According to HSE06, Ga substituting for Si in SrPdAuSi2 [I-4m2] (1 in 10) has a D(E) averaged from about 0.4 eV below to about 0.4 eV above E_F of 0.358 states/eV per atom. At the HSE06 level, Sr substituting for K in KPtF6 [R-3m] (25% Sr) (remark: doubtful: the run may have ended in a false, metastable or unconverged electronic or spin state) shows a D(E) averaged from about 0.4 eV below to about 0.4 eV above E_F of 0.669 states/eV per atom. According to r2SCAN, tetragonal NiCu4 [I4/m] has a D(E) averaged from about 0.4 eV below to about 0.4 eV above E_F of 0.472 states/eV per atom, a polycrystalline shear modulus in the Voigt-Reuss-Hill approximation of 64.25 GPa, a Young's modulus (Voigt–Reuss–Hill average) of 171.9 GPa, a C11 of 245.0 GPa, a C12 of 130.9 GPa and a C13 of 153.7 GPa. At the r2SCAN level, a neutral carbon interstitial defect (C_i) in rhombohedral Pt3RhCa2 [R-3m] (24-atom supercell) shows a D(E) averaged from about 0.4 eV below to about 0.4 eV above E_F of 0.506 states/eV per atom. According to HSE06, a neutral rhodium vacancy defect (v_Rh) in trigonal Pt7Rh2 [P-31m] (27-atom supercell) has a D(E) averaged from about 0.4 eV below to about 0.4 eV above E_F of 1.077 states/eV per atom. According to PBEsol, a phosphorus-on-tellurium substitution (P_Te) in tetragonal Co2CuTe4 [I41/amd] (sublattice concentration 1/16) has a D(E) averaged from about 0.4 eV below to about 0.4 eV above E_F of 0.428 states/eV per atom. According to r2SCAN-L, tetragonal SnInAu [P42/mmc] has a D(E) averaged from about 0.4 eV below to about 0.4 eV above E_F of 0.368 states/eV per atom. According to PBEsol, a neutral Se-on-S antisite (site 1 of 2) in Y8PtSe3S4 [R-3m] (64-atom cell) has a D(E) averaged from about 0.4 eV below to about 0.4 eV above E_F of 0.469 states/eV per atom. At the PBEsol level, a neutral Pt vacancy (14-fold site) in Sc5IrPt4 [P4/mmm] (40-atom cell) shows a D(E) averaged from about 0.4 eV below to about 0.4 eV above E_F of 0.650 states/eV per atom. According to N12, RhNiAl [Fmmm] (remark: doubtful: it relaxed to a cell whose proportions differ from the given one's by over 8%) has a D(E) averaged from about 0.4 eV below to about 0.4 eV above E_F of 0.756 states/eV per atom. According to SG4, Ta substituting for Sc (site 1 of 5) in Sc12TiAl3 [P4/mmm] (1 in 24) has a D(E) averaged from about 0.4 eV below to about 0.4 eV above E_F of 1.287 states/eV per atom. According to r2SCAN+D3(BJ), an iodine-on-sulfur substitution (I_S) (next to 3 Mo) in hexagonal MoTaS4 [P-6m2] (sublattice concentration 1/16) has a D(E) averaged from about 0.4 eV below to about 0.4 eV above E_F of 0.372 states/eV per atom. According to AM05, a neutral yttrium interstitial (Y_i) in monoclinic ZrY5Sb6 [C2/m] (36-atom supercell) has a D(E) averaged from about 0.4 eV below to about 0.4 eV above E_F of 0.426 states/eV per atom. According to r2SCAN, neutral carbon on the nitrogen site (C_N) (next to 6 Zr) in rhombohedral NbZr4CN4 [R-3m] (30-atom supercell) has a D(E) averaged from about 0.4 eV below to about 0.4 eV above E_F of 0.297 states/eV per atom. According to LDA, a neutral boron interstitial defect (B_i) in triclinic Hf4NO [P-1] (36-atom supercell) has a D(E) averaged from about 0.4 eV below to about 0.4 eV above E_F of 0.462 states/eV per atom. According to r2SCAN, a tantalum-on-titanium substitution (Ta_Ti) in L12 Pd3Ti (sublattice concentration 1/8) (remark: doubtful) has a D(E) averaged from about 0.4 eV below to about 0.4 eV above E_F of 0.996 states/eV per atom. At the r2SCAN level, a neutral boron interstitial defect (B_i) in orthorhombic Ni5Si [Pmmn] (24-atom supercell) shows a D(E) averaged from about 0.4 eV below to about 0.4 eV above E_F of 0.860 states/eV per atom, a spin polarization near the Fermi level of -21.55 % and a maximum spin magnetic moment on a single atom of 0.326 Bohr magnetons. At the LDA level, a neutral nickel vacancy defect (v_Ni) (site 3 of 3) in tetragonal Ni3Si [I4/mmm] (32-atom supercell) shows a D(E) averaged from about 0.4 eV below to about 0.4 eV above E_F of 0.896 states/eV per atom. At the SCAN+rVV10 level, La2Pd2Cu [Immm] shows a D(E) averaged from about 0.4 eV below to about 0.4 eV above E_F of 0.681 states/eV per atom. According to TASK, a cerium-on-hafnium substitution (Ce_Hf) in B1 HfN (sublattice concentration 1/16) has a D(E) averaged from about 0.4 eV below to about 0.4 eV above E_F of 0.310 states/eV per atom. At the WC level, orthorhombic Al3GaFe4 [Pmmm] shows a D(E) averaged from about 0.4 eV below to about 0.4 eV above E_F of 1.083 states/eV per atom, a spin polarization near the Fermi level of -62.62 % and a maximum spin magnetic moment on a single atom of 1.077 Bohr magnetons. According to HSE06, V4SO7 [Imm2] (middle pair) has a D(E) averaged from about 0.4 eV below to about 0.4 eV above E_F of 0.008 states/eV per atom, a cell spin magnetic moment of 8 Bohr magnetons and a maximum spin magnetic moment on a single atom of 1.217 Bohr magnetons. At the r2SCAN level, a gallium-on-tin substitution (Ga_Sn) in hexagonal Sn3ZnZr5 [P63/mcm] (sublattice concentration 1/12) shows a D(E) averaged from about 0.4 eV below to about 0.4 eV above E_F of 0.704 states/eV per atom. At the r2SCAN level, monoclinic TaTi5 [P2/m] shows a D(E) averaged from about 0.4 eV below to about 0.4 eV above E_F of 1.477 states/eV per atom.